Calculated properties

AlN(0001) surface with three F atoms per four surface Al atoms, surface Al atom (bonded to 3 N, and to C of the adsorbate; 1.7 Å below the adsorbate-free surface's top heavy atom) beside intact adsorbed InMe3, adsorption density 1.00 nm⁻²
functional: r2SCAN ΔSCF on r2SCAN+rVV10 geometries
remark: its lab check passed, but had no case like this; the slab has an unscreened polarization field; partly dissociated, with a bond stretched by over 18%; the slab's own field lowers the top's lines by roughly 0.55 eV against the substrate's; its calibration, in a metal, may not carry over; at best metastable, as a reacted form is lower; a bond of the surface opens
Al 2p3/2 core-level binding energy (CLBE, from the surface's pre-adsorption vacuum level, aligned to one measured peak): 79.34 eV